First-principles data

formula	space group	case	theory	result	experimental value
MgZnS2	P3m1	P = 2 GPa	HSE	theoretical smallest direct gap 3.679 eV	-
LiInSSe	I212121	+3% uniaxial strain along [100], other dimensions held	HSE	theoretical smallest direct gap 2.836 eV	-
ScInN2	R-3m	P = 5 GPa	MVS	theoretical smallest direct gap 3.516 eV	-
MgY2GeO6	R-3	-	HSE	theoretical smallest direct gap 6.811 eV	-
Si	C2/m	P = 1 GPa	HSE	theoretical smallest direct gap 1.136 eV	Si (diamond, Fd-3m) at ambient pressure: smallest direct gap 3.4 eV (approximate)
Rb2GaF5	P4/mmm	-	r²SCAN	theoretical smallest direct gap 6.688 eV	-
GaAl5N6	P3m1	under uniaxial strain of -3% in the [0001] direction, other dimensions fixed	HSE	theoretical smallest direct gap 4.940 eV	-
In3Al3Sb2As4	P3m1	biaxial ε_∥ = -3%, (11-20) plane	HSE	theoretical smallest direct gap 0.913 eV; energy relative to the unstrained cell 19.50 meV/atom; mean in-plane stress, positive in tension -3.806 GPa	-
MgSc2Se2Te2	P1	lattice fixed to that of MgGa2Se2Te2	DD-RSH-CAM	theoretical smallest direct gap 2.914 eV	-
zinc-blende ZnSe	F-43m	uniaxial strain ε = +3% along [111]	DSH	theoretical smallest direct gap 2.650 eV	unstrained ZnSe (F-43m): band gap 2.7 eV (bulk)
LaLu2F3At6	Cm	-	optB88-vdW	theoretical smallest direct gap 2.100 eV	-
Na2TiTeO6	R3	-	HSE	theoretical smallest direct gap 4.585 eV	-
GeSi4C5	I-4m2	lattice fixed to that of SnSi4C5	WC	theoretical smallest direct gap 1.522 eV	-
LiPbNO	R3m	lattice fixed to that of LiGeNO	TASK	theoretical smallest direct gap 0.681 eV	-
CdPbSSe	P-6m2	-	r2SCAN+rVV10	theoretical smallest direct gap 0.969 eV	-
P2SSe2	C2/m	-	SOGGA11-X	theoretical smallest direct gap 2.457 eV	-